We ran r2SCAN meta-GGA on the complex formed by scandium replacing silicon and interstitial hydrogen in 4H-SiC (Si k-site, spin moment 1 μB at q = -1, 0 μB at q = -2, not the ground-state structure at q = -1 but a metastable one) (remark: one charge is never the lowest (negative U); such energies were too low in their lab check) and found that its vertical optical emission energy, conduction band to defect, charge -1 before capture is 1.13 eV, its vertical optical transition energy for electron ionization at q = -2 is 1.92 eV, its vertical emission energy for recombination of a valence band hole with the defect in charge state -2 is 0.69 eV and its vertical valence-band-to-defect transition energy, initial charge -1 is 1.48 eV.
We ran r2SCAN meta-GGA on the complex formed by tin replacing indium and a vacant indium site in bixbyite In2O3 (Ia-3, No. 206) (6-fold O-coordinated In site (mean distance 2.18 Å) and 6-fold O-coordinated In site (mean distance 2.19 Å), total magnetic moment 1 μB for q = +1 and 0 μB for q = 0) (remark: one charge is never the lowest (negative U); a lower electronic state was found; the host also self-traps holes; such energies were too low in their lab check) and found that its vertical emission energy for recombination of a valence band hole with the defect in charge state 0 is 0.08 eV.
When technetium replacing zirconium in baddeleyite (ZrO2) (total magnetic moment 2 μB for q = -3 and 1 μB for q = -4, metastable configuration at q = -3) is calculated with r2SCAN meta-GGA (remark: one charge is never the lowest (negative U); the host also self-traps holes; such energies were too low in their lab check), the vertical emission energy for recombination of a valence band hole with the defect in charge state -4 is 2.56 eV.
We ran DD-r2SCAN on the complex formed by yttrium replacing zirconium and a vacant oxygen site in hafnium zirconium oxide (HfZrO4) (Pc, No. 7) (O site, 1 Hf + 2 Zr neighbours at a mean 2.11 Å, net moment 0 μB at charge -1 and 1 μB at charge -2, metastable form at charge -1) (remark: one charge is never the lowest (negative U); the pair isn't bound at some charges; the host also self-traps holes; such values missed their lab check) and found that its vertical emission energy for recombination of a valence band hole with the defect in charge state -2 is 4.78 eV.
When the complex formed by scandium replacing hafnium and interstitial copper in monoclinic HfO2 (M_tot = 1 μ_B at q = -1, M_tot = 0 μ_B at q = -2) is calculated with r2SCAN meta-GGA (remark: one charge is never the lowest (negative U); the host also self-traps holes; such energies were too low in their lab check), the vertical emission energy for recombination of a valence band hole with the defect in charge state -2 is 3.13 eV.
When platinum at a substitutional site in cubic diamond (C) (M_tot = 0 μ_B at q = +2, M_tot = 1 μ_B at q = +1) is calculated with r2SCAN meta-GGA (remark: such energies were too low in their lab check), the vertical optical emission energy, conduction band to defect, charge +2 before capture is 3.29 eV, the vertical optical transition energy for electron ionization at q = +1 is 3.78 eV, the vertical emission energy for recombination of a valence band hole with the defect in charge state +1 is 0.58 eV and the vertical valence-band-to-defect transition energy, initial charge +2 is 1.06 eV.
When silver replacing gallium in gallium arsenide (GaAs) (M_tot = 1 μ_B at q = -1, M_tot = 0 μ_B at q = -2) is calculated with DD-r2SCAN (remark: such values missed their lab check), the vertical optical emission energy, conduction band to defect, charge -1 before capture is 0.63 eV, the vertical optical transition energy for electron ionization at q = -2 is 0.83 eV, the vertical emission energy for recombination of a valence band hole with the defect in charge state -2 is 0.52 eV and the vertical valence-band-to-defect transition energy, initial charge -1 is 0.72 eV.
When bromine replacing oxygen in β-Ga2O3 (C2/m, No. 12) (O site type: 3 × Ga at mean 1.91 Å, spin polarization 0 μB at q = +3 and 1 μB at q = +2) is calculated with DD-r2SCAN (remark: one charge is never the lowest (negative U); such values missed their lab check), the vertical optical emission energy, conduction band to defect, charge +3 before capture is 1.57 eV.
We ran HSE06 hybrid DFT on the complex formed by carbon replacing silicon and carbon replacing silicon in beta-Si3N4 (total magnetic moment 1 μB for q = -1 and 0 μB for q = -2, metastable configuration at q = -2) (remark: one charge is never the lowest (negative U); such energies were too low in their lab check) and found that its vertical optical emission energy, conduction band to defect, charge -1 before capture is 0.47 eV, its vertical optical transition energy for electron ionization at q = -2 is 2.28 eV, its vertical emission energy for recombination of a valence band hole with the defect in charge state -2 is 3.48 eV and its vertical valence-band-to-defect transition energy, initial charge -1 is 5.29 eV.
We ran r2SCAN meta-GGA on the complex formed by nitrogen replacing oxygen and a vacant oxygen site in sapphire (Al2O3) (M_tot = 0 μ_B at q = +1, M_tot = 1 μ_B at q = 0) (remark: such energies were too low in their lab check) and found that its vertical optical emission energy, conduction band to defect, charge +1 before capture is 2.41 eV, its vertical optical transition energy for electron ionization at q = 0 is 5.38 eV, its vertical emission energy for recombination of a valence band hole with the defect in charge state 0 is 1.77 eV and its vertical valence-band-to-defect transition energy, initial charge +1 is 4.74 eV.
We ran HISS on iridium replacing titanium in rutile (TiO2) (M_tot = 2 μ_B at q = +3, M_tot = 3 μ_B at q = +2) (remark: the spin is unsure; depends on the cell's size; such values missed their lab check) and found that its vertical optical emission energy, conduction band to defect, charge +3 before capture is 2.64 eV.
When the complex formed by boron at a substitutional site and a silicon interstitial in Si (M_tot = 1 μ_B at q = 0, M_tot = 0 μ_B at q = -1) is calculated with HISS (remark: one charge is never the lowest (negative U); such values missed their lab check), the vertical optical emission energy, conduction band to defect, charge 0 before capture is 0.13 eV, the vertical optical transition energy for electron ionization at q = -1 is 0.70 eV, the vertical emission energy for recombination of a valence band hole with the defect in charge state -1 is 0.72 eV and the vertical valence-band-to-defect transition energy, initial charge 0 is 1.29 eV.